Simulation summary

We ran GGA-PBE on the (100) surface of La₄N₂S₃ (Pnnm, No. 58) (10.2 Å film) and found that its electron affinity is 3.2 eV.
When ordered HfS₀.₅Se₁.₅ (C2/m, No. 12) is calculated with PBE+D3(BJ), the volume is 24 Å³/atom.
We ran GGA-PBEsol on Pt_{Te}⁰ in a sheet of ordered PtSe₁.₅Te₀.₅ (24-atom cell, from the pure elements) and found that its energy of formation is 1.2 eV.
We ran GGA-PBEsol on KAgAlF₅ (Pmmm, No. 47) and found that its volume is 15 Å³/atom.
We ran GGA-PBEsol on the (10-10) surface of hcp Al (7.4 Å film) and found that its average distance from each atom to its closest neighbor is 2.824 angstrom, its slab thickness d between the centres of the outermost atoms is 5.682 angstrom and its shortest nearest-neighbor distance is 2.820 angstrom.
We ran DFT-LDA on the (110) surface of ZB GaAs (8.1 Å film) and found that its surface energy σ is 0.8 J/m2. Experiment gives it a surface energy of 0.86 J/m² (zinc-blende, (110) face).
We ran PBE+D3(BJ) on MoSeTe (P6₃mc, No. 186) and found that its unit-cell parameter a is 3.386 angstrom, its lattice constant c is 13.17 angstrom, its crystallographic density Dx is 7.683 g/cm³, its average distance from each atom to its closest neighbor is 2.596 angstrom and its average spacing between neighboring layers is 6.585 angstrom.
When ordered NaAuTe₀.₅Se₀.₅ (Amm2, No. 38) is calculated with GGA-PBE, the unit-cell parameter a is 8.533 angstrom, the unit-cell parameter b is 4.667 angstrom, the lattice constant c is 7.929 angstrom, the crystallographic density Dx is 6.800 g/cm³, the average distance from each atom to its closest neighbor is 2.800 angstrom and the shortest nearest-neighbor distance is 2.562 angstrom.